Simulation summary

[HISS] interstitial O near the a-HfO₂/a-InGaZn₄O₇ interface, 1.2 Å inside a-HfO₂ from interface 1, coordinated by 2 O (q = +2) or by 2 Hf and 1 Zn (q = -2) (remark: one site in one model; the glass itself may hold the carrier; includes a wider rearrangement of the stack; the defect moves or rebonds away from this site; the same calculation in HSE06 missed its lab check): transition level above valence band of amorphous InGaZn4O7 (0/-2) = 2.54 eV